a single Ti adatom on Ta(110) under 1.5% of biaxial tension | transition-state theory on RPBE with r2SCAN+rVV10's prefactor (remark: not checked against measurements; functionals disagree on its spin) | hopping rate per path in the easiest direction at 25 °C: 3e+07 s⁻¹ | hopping rate per path in the easiest direction at 100 °C: 2.9e+08 s⁻¹ | hopping rate per path in the easiest direction at 250 °C: 3.7e+09 s⁻¹ | hopping rate per path in the easiest direction at 400 °C: 1.5e+10 s⁻¹